DFT results

SOGGA run on CoAuAl in F4̄3m (remark: not the ground state) finished: energy of formation = 0.21 eV per atom